HSE06 gives tetragonal Ir₅Sc₂B₂Si in #127 a density of electronic states g(E) within roughly 0.4 eV on either side of the Fermi level of 0.184 states/eV per atom.
LDA gives Ir incorporated on the Co sublattice (Ir(Co)) (site 1 of 5) in trigonal Co-Ni-Cu compound Co₅NiCu₄ in #156 (Ir doping level: 20%) a density of electronic states g(E) within roughly 0.4 eV on either side of the Fermi level of 0.973 states/eV per atom, a spin polarization near the Fermi level of -44.04 %, a total spin magnetic moment of the cell of 6.727 Bohr magnetons and a maximum atom-resolved spin moment of 1.601 Bohr magnetons.
rVV10 predicts that In substituting for Hf (next to 3 Se and 3 Te) in Hf2SnSe4Te2 in P3m1 (1 in 8) has a density of electronic states g(E) within roughly 0.4 eV on either side of the Fermi level of 0.291 states/eV per atom.
HSE12s predicts that Al substituting for Mg (next to 2 Ag, 1 Au, 5 La and 4 Mg) in Mg4La2AuAg in Amm2 (1 in 16) has a density of electronic states g(E) within roughly 0.4 eV on either side of the Fermi level of 0.529 states/eV per atom.
r2SCAN+rVV10 predicts that orthorhombic Zr₂Ti₃NbN₆ (zirconium titanium niobium nitride) in #25 has a density of electronic states g(E) within roughly 0.4 eV on either side of the Fermi level of 0.411 states/eV per atom.
OFR2 gives trigonal Rh-Ni-In compound Rh₂NiIn₃ in #164 a density of electronic states g(E) within roughly 0.4 eV on either side of the Fermi level of 0.557 states/eV per atom.
PBEsol predicts that hexagonal Ti₄C₂PSe in #187 has a density of electronic states g(E) within roughly 0.4 eV on either side of the Fermi level of 0.426 states/eV per atom.
PBEsol predicts that Bi incorporated on the Ge sublattice (Bi(Ge)) in tetragonal La₄GeAs₂ in #122 (1 out of 4) has a density of electronic states g(E) within roughly 0.4 eV on either side of the Fermi level of 0.798 states/eV per atom.
PBEsol gives a neutral W-site vacancy (v(W)) (site 2 of 4) in tetragonal V-W compound VW₇ in #123 (supercell size: 32 atoms) a density of electronic states g(E) within roughly 0.4 eV on either side of the Fermi level of 0.509 states/eV per atom.
r2SCAN+D3(BJ)-ATM predicts that the (100) surface of Rh2Sb in Pnma (5.7 Å film) has a density of electronic states g(E) within roughly 0.4 eV on either side of the Fermi level of 0.935 states/eV per atom.
r2SCAN+SOC predicts that Mo incorporated on the Hf sublattice (Mo(Hf)) (site 3 of 5) in trigonal ZrHf₅C₃N₃ in #156 (1 out of 15) has a density of electronic states g(E) within roughly 0.4 eV on either side of the Fermi level of 0.217 states/eV per atom.
HSE06+D3(BJ) predicts that vanadium incorporated on the Ta sublattice (4-fold site) in triclinic W₂Ta₂S₇Te in #1 (1 out of 4) has a density of electronic states g(E) within roughly 0.4 eV on either side of the Fermi level of 0.205 states/eV per atom, a spin polarization near the Fermi level of -17.55 %, a total spin magnetic moment of the cell of 2.242 Bohr magnetons and a maximum atom-resolved spin moment of 1.460 Bohr magnetons.
HISS gives a neutral Nb-site vacancy (V(Nb)) in orthorhombic Ti₂NbB₄ (titanium niobium boride) in #71 (supercell size: 35 atoms) a density of electronic states g(E) within roughly 0.4 eV on either side of the Fermi level of 0.250 states/eV per atom.
HSEsol gives a neutral Pd-site vacancy (V(Pd)) (site 2 of 4) in triclinic Pd-Cu-In compound Pd₇Cu₄In in #2 (supercell size: 24 atoms) a density of electronic states g(E) within roughly 0.4 eV on either side of the Fermi level of 0.274 states/eV per atom.
GFN1-xTB (tight binding) predicts that a neutral S-site vacancy (V(S)) (site 2 of 5) in trigonal Pt₃Ti₂S₅Se₅ in #156 (supercell size: 45 atoms) has a density of electronic states g(E) within roughly 0.4 eV on either side of the Fermi level of 0.865 states/eV per atom.
rVV10 predicts that Se substituting for Te (site 3 of 3) in Hf4S5Te3 in Pm (1 in 6) (remark: doubtful) has a density of electronic states g(E) within roughly 0.4 eV on either side of the Fermi level of 0.155 states/eV per atom.
HSE06+D3(BJ) predicts that S incorporated on the Se sublattice (S(Se)) (site 2 of 4) in orthorhombic Mo₃VSe₈ (molybdenum vanadium selenide) in #25 (S doping level: 12.5%) has a density of electronic states g(E) within roughly 0.4 eV on either side of the Fermi level of 0.206 states/eV per atom.
HSE12s predicts that Ge incorporated on the P sublattice (Ge(P)) in monoclinic GaBaP₂O₈ in #12 (1 out of 6) has a density of electronic states g(E) within roughly 0.4 eV on either side of the Fermi level of 0.516 states/eV per atom.
rev-vdW-DF2 gives As2PS6 in P-31m a density of electronic states g(E) within roughly 0.4 eV on either side of the Fermi level of 0.308 states/eV per atom, an arithmetic mean of the Voigt and Reuss shear moduli of 13.88 GPa, a VRH-averaged elastic modulus E of 36.18 GPa, a maximum zone-centre vibrational frequency of the computational cell of 431.9 1/cm and a Hill-averaged Poisson ratio of 0.304.
r2SCAN predicts that a neutral Pt vacancy (site 2 of 4) in Pt9In2Bi in P4/mmm (24-atom cell) has a density of electronic states g(E) within roughly 0.4 eV on either side of the Fermi level of 0.452 states/eV per atom.
r2SCAN gives a neutral Se-on-Sn antisite defect (Se(Sn)) in a sheet of MnSnSe₄ (manganese tin selenide) (supercell size: 36 atoms) a density of electronic states g(E) within roughly 0.4 eV on either side of the Fermi level of 0.139 states/eV per atom, a spin polarization near the Fermi level of 40.09 %, a total spin magnetic moment of the cell of 18 Bohr magnetons and a maximum atom-resolved spin moment of 3.419 Bohr magnetons.
HSE06 gives Nb substituting for Mo (site 3 of 3) in WMo6 in I4/mmm (16.7% Nb) a density of electronic states g(E) within roughly 0.4 eV on either side of the Fermi level of 0.376 states/eV per atom.
WC gives monoclinic Ca₃LaTi₄O₁₂ (calcium lanthanum titanium oxide) in #6 a density of electronic states g(E) within roughly 0.4 eV on either side of the Fermi level of 0.206 states/eV per atom.
MS-B86bl gives InBi2Te4 in R-3m a density of electronic states g(E) within roughly 0.4 eV on either side of the Fermi level of 0.330 states/eV per atom.